Calculated properties

compound & system & theory & remark & result \\
\hline
Ge–Si bond cleavage in GeH2(OH)-SiH3 (a cluster model of SiGe) by NH2O⁻ in aqueous solution & plus 3 explicit H2O, etchant conc. 1 M, proceeding associatively & B3LYP-D4/C-PCM & this method missed its lab check; ωB97M-V's barriers for Ge and SiGe are far above those from measured etch rates & G(top) − G(bottom) at 25 °C for the two points that set the ωB97M-V barrier 89.7 kJ mol⁻¹ \\
Si2H6* → SiH3SiH2* + H* on Cl-precovered Ni/Si-terminated NiSi(111) (6.9 Cl/nm²) & cell cross-section 1.16 nm^2 & rev-vdW-DF2 & this method missed its lab check on clean surfaces' barriers; the layer rearranges into a higher form than its reference, and a lower one may exist; the surface itself rearranges & reverse activation energy relative to the separately adsorbed products 0.48 eV \\
Sn_Zn near the a-Al2O3/a-InGaZn4O7 interface & 2.7 Å from interface 2 in a-InGaZn4O7, coordinated by 4 O & r2SCAN & one site in one model; one charge is only metastable; the glass itself may hold the carrier; the same calculation in HSE06 missed its lab check & +2/+1 CTL referenced to the VBM of amorphous InGaZn4O7 2.12 eV \\
uncovered (111) face of CoSi2 with a terminal silicon–cobalt–silicon trilayer & B atom (bonded to 3 H, and to Si and Co of the surface) of intact adsorbed BH3, coverage = 0.91/nm2 & r2SCAN ΔSCF on r2SCAN+rVV10 geometries & not checked against measurements & shift in B 1s core ionisation energy (binding energy plus adsorbate-free surface work function) relative to boron attached to 3 H in BH3 gas -5.39 eV; B 1s binding-energy shift excluding final-state relaxation, with the pre-adsorption surface work function added (reference: B bonded to 3 H in gas-phase BH3) -0.46 eV; final-state (FS) term of the B 1s CLS (ref. B bound to 3 H in BH3 gas, adsorbate-free surface WF added) -4.93 eV \\